Simulation summary

Within PBEsol on r2SCAN+rVV10 geometries, a free-standing (101) slab of nonpolar orthorhombic (Pbcn) HfO<sub>2</sub> with 3 cation layers (Miller indices referred to a 4.9 × 5.7 × 5.2 Å cell, clean surface) (remark: not checked against measurements; the film left that phase as it relaxed, and what it became depends on the search) is found to have an excess energy per surface area (mean of both faces, relative to the crystal) of 1.263 J/m², an energy relative to the bulk monoclinic (P21/c) phase of 1205.4 meV per cation and a magnitude of the difference between its faces' vacuum levels of 0.03 eV.